DFT results

crystal, space group, case, theory, remark, result, experiment
VSnS2Se2, "C2/m, No. 12", "nanosheet, 1 layer", PBE+D3(BJ), -, density of states N(E) averaged over approximately E_F ± 0.2 eV 0.506 states/eV per atom; spin polarization near E_F 60.91 %; maximum local spin moment 1.006 μB, -
alpha-cristobalite SiO2, "P41212, No. 92", "(100) face, 5.0 Å film", hybrid DFT (HSE06), -, conduction band minimum below the vacuum level 2.29 eV, "SiO2 (amorphous): electron affinity 0.9 eV (300 K, approximate)"
ordered SnS1.75Se0.25, "R3m, No. 160", "P incorporated on the S sublattice (site 2 of 3), 1 in 14", PW91, doubtful, total spin moment m_s of the cell 1 μB; maximum local spin moment 0.394 μB, -
ordered Ga1.5Al0.5O3, "R3, No. 146", "Cd incorporated on the Ga sublattice (site 2 of 3), 1 in 12", DFT (PBEsol), -, ΔE_sub 4.41 eV, -
CsRbTeSe4, "Cm, No. 8", "neutral antisite Te on the Se sublattice (site 2 of 2), 28-atom cell", DFT (r2SCAN), -, average outward displacement of the defect's nearest neighbors 0.092 angstrom; maximum atomic displacement in the host lattice 0.135 angstrom, -
CuO, "P42/mmc, No. 131", "(101) face, 10.2 Å film", DFT (r2SCAN), -, density of states N(E) averaged over approximately E_F ± 0.2 eV 0.578 states/eV per atom, -
CaCrO4, "I41/amd, No. 141", "(110) face, 10.4 Å film", DFT (PBE), doubtful, conduction band minimum below the vacuum level 5.26 eV, -
ordered InTe0.5Se0.5, "R3m, No. 160", "nanosheet, 2 layers", HSE06@PBE, -, calculated min. direct gap 1.395 eV, -
Ir, -, "(110) face, 8.2 Å film", SevenNet-0 (machine-learned potential), -, γ_surf 2.98 J m-2, -
TiSi3O8, "Cmmm, No. 65", "neutral antisite Ti on the Si sublattice (site 2 of 2), 24-atom cell", hybrid DFT (HSE06), -, calculated largest spacing between adjacent energy levels near the Fermi level 3.500 eV; calculated gap between the highest occupied and lowest unoccupied levels 3.500 eV, -
Zr5Al2C3, "C2/m, No. 12", "neutral antisite C on the Al sublattice, 30-atom cell", DFT (PBEsol), -, density of states N(E) averaged over approximately E_F ± 0.4 eV 0.375 states/eV per atom, -
Ba4In2S5Te2, "P4/mbm, No. 127", "(100) face, 12.7 Å film", DFT (PBE), -, conduction band minimum below the vacuum level 2.85 eV, -
ZrTiGe2O8, "Immm, No. 71", -, DFT (PBEsol), -, mean atomic volume 10.5 Å^3/atom, -
Sc2SnO5, "Cmcm, No. 63", -, rigid-ion Morse (force field), -, mean atomic volume 13.4 Å^3/atom, -
KRbWCl6, F-43m, "Bi substituting for W, 1 in 4", DFT (PBEsol), -, density of states N(E) averaged over approximately E_F ± 0.4 eV 0.648 states/eV per atom, -
ordered SiTe0.5S1.5, "C2, No. 5", -, mBJ, doubtful, directional harmonic mean hole mass ⟨1/m_h*⟩⁻¹ 2.477 mₑ, -
Mg2CdZn3O6, "Cm, No. 8", "Y incorporated on the Mg sublattice (site 2 of 2), 1 in 6", r2SCAN+D3(BJ)-ATM+SOC, doubtful: it includes the strain energy of another functional's geometry, ΔE_sub -0.89 eV, -
Li8BC7, Fmm2, close pair, DFT (PBE), doubtful: it includes the strain energy of another functional's geometry, energy change ΔE on forming the pair from isolated defects -0.650 eV, -
Lu2TaNbO8, "P2, No. 3", -, MACE-MPA-0 (machine-learned potential), -, "modulus of rigidity (Hill average) 52.45 GPa; E_Hill 137.4 GPa; largest normal-mode wavenumber at the simulation cell's Brillouin-zone center 779.3 1/cm; E_mix (ref. LuTaO4 and LuNbO4, both P2/c) 3.030 meV atom⁻¹; Poisson's ratio from the Hill-averaged bulk and shear moduli 0.310; polycrystalline longitudinal sound velocity 4.817 km/s", -
LiNiO2, I41/amd, "(001) surface, 6.2 Å film", PET-MAD-S 1.6 (machine-learned potential), -, γ_surf 1.62 J m-2, -
3C-SiC, "F-43m, No. 216", -, AM05, -, calculated VBM–CBM gap 1.26 eV, "band gap 2.3 eV (β, sphalerite, 298 K)"
Mg3Zn4O7, "Cm, No. 8", -, SevenNet-l3i5 (machine-learned potential), -, E_form -1.94 eV/atom, -
B3NP2, "Imm2, No. 44", "(100) face, 9.0 Å film", hybrid DFT (HSE06), -, calculated VBM–CBM gap 1.99 eV, -
TaPbS2, P63/mmc, "(11-20) surface, 8.2 Å film", DFT (LDA), doubtful, density of states N(E) averaged over approximately E_F ± 0.2 eV 0.521 states/eV per atom, -